Computed values

## ZnAl<sub>2</sub>Se<sub>2</sub>S<sub>2</sub> (P2)
PET-OMat-S (machine-learned potential) results
B<sub>0</sub>: 48 GPa